{"formula": "(0001) rhombohedral AlSiTe surface", "sg": "No. 166", "xc": "HSE06, as a correction to r2SCAN+rVV10", "HSE06-calculated ionization energy (IE) [eV]": 4.69, "HSE06 electron affinity of the most stable surface [eV]": 3.41}
{"formula": "(110) orthorhombic Cu3TaTe2Se2 surface", "sg": "No. 35", "case": "atoms: as cut", "xc": "HSE06, as a correction to r2SCAN+rVV10", "HSE06-calculated ionization energy (IE) [eV]": 4.48, "electron affinity (EA) from the HSE06 hybrid functional [eV]": 2.71}
{"formula": "Rb2TiP2", "sg": "Ibam", "case": "(010) surface", "xc": "HSE06, as a correction to r2SCAN+rVV10", "HSE06-calculated ionization energy (IE) [eV]": 2.33, "electron affinity (EA) from the HSE06 hybrid functional [eV]": 1.26}
{"formula": "(100) monoclinic tin sesquioxide surface", "sg": "No. 14", "xc": "HSE06, as a correction to r2SCAN+rVV10", "HSE06-calculated ionization energy (IE) [eV]": 5.65, "HSE06 electron affinity of the most stable surface [eV]": 3.16}
{"formula": "AcAlO3", "sg": "Pm-3m", "case": "(211) surface", "xc": "HSE06, as a correction to r2SCAN+rVV10", "HSE06-calculated ionization energy (IE) [eV]": 7.09, "HSE06 electron affinity of the most stable surface [eV]": 1.49}
{"formula": "Cs2PtAs2", "sg": "Cmcm", "case": "(001) surface", "xc": "HSE06, as a correction to r2SCAN", "HSE06-calculated ionization energy (IE) [eV]": 3.62, "electron affinity (EA) from the HSE06 hybrid functional [eV]": 2.06}
{"formula": "(010) orthorhombic CdAlSbTe surface", "sg": "No. 31", "case": "against: Si", "xc": "HSE06, as a correction to r2SCAN+rVV10", "HSE06-calculated ionization energy (IE) [eV]": 5.20, "electron affinity (EA) from the HSE06 hybrid functional [eV]": 3.36}